Computed values

SG4 run on Pt2Ni2AgRu3 (Pmm2) (remark: doubtful: it includes the strain energy of another functional's geometry) finished: total energy with respect to the I4mm-ordered phase = -64.26 meV/atom
SOGGA run on Hf3ScGe4Sb4 (Amm2) (remark: doubtful: it includes the strain energy of another functional's geometry) finished: total energy with respect to the I4mm-ordered phase = 1.662 meV/atom
AM05 run on VWMoPd (P4/nmm) (remark: doubtful: it includes the strain energy of another functional's geometry) finished: total energy with respect to the I4mm-ordered phase = 40.88 meV/atom
BEEF-vdW run on La2Lu2SiGeO (Cmcm) (remark: doubtful: it includes the strain energy of another functional's geometry) finished: total energy with respect to the I4mm-ordered phase = 0.896 meV/atom